{"compound": "LiSnGaF6", "space_group": "P312", "method": "GGA-PBEsol", "Debye temperature from elastic wave velocities [K]": 326.2}
{"compound": "YAlAs₂", "space_group": "P3m1, no. 156", "method": "GGA-PBEsol", "harmonic average of the effective mass of holes over crystal directions [mₑ]": 1.198}
{"compound": "VCuAl2", "space_group": "P4/mmm", "method": "GGA-PBEsol", "formation energy [eV atom⁻¹]": -0.26}
{"compound": "CsH₂I", "space_group": "Pmmn, no. 59", "system": "biaxially strained by +1.6% in the (001) plane", "method": "evGW@r2SCAN", "calculated bandgap [eV]": 7.88}